single Cl_Si defect in the first atomic layer of Ni/Si-terminated NiSi(111), lattice constants ordered b < a < c by r2SCAN+rVV10 on rescaled rev-vdW-DF2 geometries (remark: the same calculation in rev-vdW-DF2 missed its lab check on pure metals; metastable, as the impurity lies lower away from the site) → Cl_Si defect formation energy with chemical potentials fixed by gas-phase HCl minus ½ H<sub>2</sub> for Cl and the elemental solid for Si 0.28 eV, segregation energy relative to the equivalent site 4.9 Å below the surface (negative if this site is favored) -2.91 eV